Simulation summary

| crystal | symmetry | system | method | remark | result |
|---|---|---|---|---|---|
| a-InGaZnO4 at a low density of 5.24 g/cm³ | - | O atom (bonded to 1 In and 2 Ga; 2.78 Å from the defect) at an O vacancy holding two H (charge +2; as one H on metal and a hydroxyl; the missing O was bonded to 2 Ga and 1 Zn; nearest metals Ga at 1.8 Å, Zn at 2.0 Å, Ga at 2.7 Å, Zn at 3.1 Å and Zn at 3.6 Å) | LAK on r2SCAN geometries | such values missed their lab check; a learned potential made the glass | ¹⁷O quadrupolar coupling constant C_Q 4.65 MHz |
| β-Si3N4 | P63/m | Ti on Si's site, charge -2, spin 1, about Cs symmetry, nucleus: Si with 4 N at 1.64 to 1.74 Å, 3.17 Å from the atom with the most spin | HSE06 | the isotropic part lacks core polarization | isotropic part of the ²⁹Si hyperfine tensor -11.4 MHz; axial component b of the ²⁹Si hyperfine tensor (A∥ = a + 2b) -0.79 MHz |
| Cu2O | Pn-3m | In migration by the interstitial mechanism, path: the lowest for long-range travel, charge +1 | HSE06 | a rival form or path lies close; not checked against measurements | migration volume (positive if pressure raises the barrier) -9.9 Å^3; lowest slope of migration energy vs. tensile biaxial strain in the (001) plane among hop orientations -29 meV/%; biaxial strain sensitivity of the activation energy for migration, (001) plane, tension positive, signed maximum over orientations 48 meV/%; lowest (signed) strain coefficient of the migration energy among orientations, under uniaxial tension along [110] -50 meV/%; max. dE_m/dε over orientations (uniaxial stress ∥ [110], tensile ε > 0) 30 meV/% |
| the gas-phase ion-pair formation e⁻ + Al(SH)3 → Al(SH)2⁺ + SH⁻ + e⁻ | - | - | r2SCAN-D4//ωB97X-D3(BJ) | not checked against measurements | thermochemical reaction threshold ΔE(0 K) 8.89 eV |
| normal spinel MgAl2O4 | - | Fe dopant on a Mg site | HSE06 | this method missed its lab check | most positive thermodynamically stable charge state 1 e; lowest stable defect charge state -1 e |
| H + V system (two neutral atoms in free space) | - | most stable electronic state found, plus sign indicates excess positive charge on the V side | scalar-relativistic r2SCAN | - | electric dipole moment μ(r = 1.2 Å) 1.41 D; electric dipole moment μ(r = 1.3 Å) 1.56 D |
| bare α-Al2O3(0001) | - | surface Al atom (bonded to 3 O, and to O of the adsorbate; 0.2 Å above the adsorbate-free surface's top heavy atom) beside reacted SiMe3(OMe) (split into C3H9OSi (on Al and O) and CH3 (on Al)), coverage 0.73 per nm² | r2SCAN ΔSCF on r2SCAN+rVV10 geometries | its lab check passed, but had no case like this; its calibration, in a metal, may not carry over; other products may be lower | binding energy E_b of the aluminum 2p3/2 level with respect to the vacuum level of the surface without adsorbates (calibrated to one measured line) 78.52 eV |
| gas-phase dissociative electron attachment e⁻ + GaMe(CF3) → Ga(CF3)⁻ + CH3 | - | - | ωB97M-V//ωB97X-D3(BJ) | not checked against measurements | thermochemical reaction threshold ΔE(0 K) 0.70 eV |